Simulation summary

PET-OMat-S (machine-learned potential) gives HfReS2Se2 [P3m1] (remark: doubtful: it includes the strain energy of another functional's geometry) a ΔHf of -0.69 eV atom⁻¹.
GGA-PBEsol predicts that KHgAs [P6_3/mmc] has a ΔHf of -0.36 eV atom⁻¹.
revPBE gives MgSc2C2 [P-3m1] a ΔHf of -0.17 eV atom⁻¹.
SCAN predicts that KScHf2O6 [P4/mmm] (remark: doubtful: it includes the strain energy of another functional's geometry) has a ΔHf of -3.32 eV atom⁻¹.
PBE+U predicts that NaLaCo6O8 [Pm-3] has a ΔHf of -1.57 eV atom⁻¹.
RPBE gives La2YTaO7 [Cmmm] (remark: doubtful: it includes the strain energy of another functional's geometry) a ΔHf of -3.20 eV atom⁻¹.
GGA-PBEsol gives CdZnW2O8 [P2] a ΔHf of -1.93 eV atom⁻¹.
LDA predicts that KAgH2O2 [Pma2] (remark: doubtful: it includes the strain energy of another functional's geometry) has a ΔHf of -1.07 eV atom⁻¹.
GGA-PBE gives LiRuP [P-62m] a ΔHf of -0.63 eV atom⁻¹.
PET-OMat-S (machine-learned potential) gives Li6CS [P-6m2] a ΔHf of -0.30 eV atom⁻¹.
GGA-PBEsol gives Zr6HfGeO16 [C2] (remark: doubtful: it includes the strain energy of another functional's geometry) a ΔHf of -3.38 eV atom⁻¹.
GGA-PBE gives SiC [P6_3/mmc] (remark: doubtful: it includes the strain energy of another functional's geometry) a ΔHf of 0.51 eV atom⁻¹. In the lab, SiC (3C, F-43m) shows a formation enthalpy of -62.7 kJ/mol (298 K).
GGA-PBEsol predicts that Hg2SeTe [R-3m] has a ΔHf of -0.10 eV atom⁻¹.
LDA gives SnGeSSe3 [P3m1] (remark: doubtful: it includes the strain energy of another functional's geometry) a ΔHf of -0.27 eV atom⁻¹.
r²SCAN gives LiNbS3 [R3c] a ΔHf of -1.12 eV atom⁻¹.
PET-MAD-S 1.6+D3(BJ) (machine-learned potential) gives InGaAlN3 [P3m1] a ΔHf of -0.76 eV atom⁻¹.